Ca2IrO4 in Pbca, no. 61 was studied in PBEsol+U (remark: without LO-TO splitting), where its top optical phonon equals 676 cm⁻¹.

Within DFT-r2SCAN, Sr3Sc(BO3)3 in R-3 (remark: without LO-TO splitting) is found to have a top optical phonon of 1317 cm⁻¹.

Within r²SCAN+rVV10, Ag3SbTe3 in R-3, no. 148 (remark: without LO-TO splitting) is found to have a top optical phonon of 142 cm⁻¹.

BaSn4Te5 in Immm, no. 71 was studied in r²SCAN+rVV10 (remark: has imaginary modes; without LO-TO splitting), where its top optical phonon equals 167 cm⁻¹.

Ba3IrO7 in P4/mbm was studied in DFT-r2SCAN (remark: has imaginary modes; without LO-TO splitting), where its top optical phonon equals 733 cm⁻¹.

ordered Hf0.25Zr0.75Se2 in R-3m, no. 166 was studied in r²SCAN+rVV10 (remark: without LO-TO splitting), where its top optical phonon equals 261 cm⁻¹.

Within DFT-r2SCAN, olivine-type NaTbGeO4 (remark: without LO-TO splitting) is found to have a top optical phonon of 840 cm⁻¹.

Within r²SCAN+rVV10, BaSe2F10 in C2/c, no. 15 (remark: without LO-TO splitting) is found to have a top optical phonon of 650 cm⁻¹.

Within r²SCAN+rVV10, SrLaPSe in R3m, no. 160 (remark: without LO-TO splitting) is found to have a top optical phonon of 248 cm⁻¹.

Within r²SCAN+U, MnSn(PO4)2 in P21/m, no. 11 (remark: without LO-TO splitting) is found to have a top optical phonon of 1253 cm⁻¹.

Within DFT-r2SCAN, La(CN2)Cl in P21/m, no. 11 (remark: without LO-TO splitting) is found to have a top optical phonon of 2058 cm⁻¹.

MgCrF6 in R-3, no. 148 was studied in r²SCAN+U (remark: without LO-TO splitting), where its top optical phonon equals 654 cm⁻¹.

Within DFT-r2SCAN, Ga2O(PO4) in P-1, no. 2 (remark: without LO-TO splitting) is found to have a top optical phonon of 1127 cm⁻¹.

Within DFT-r2SCAN, Cu3PO4 in I-42m, no. 121 (remark: has imaginary modes; without LO-TO splitting) is found to have a top optical phonon of 972 cm⁻¹.

SrPt2O6 in P-31m was studied in DFT-r2SCAN (remark: without LO-TO splitting), where its top optical phonon equals 656 cm⁻¹.

Within r²SCAN+rVV10, MgAu2F8 in C2/m, no. 12 (remark: without LO-TO splitting) is found to have a top optical phonon of 616 cm⁻¹.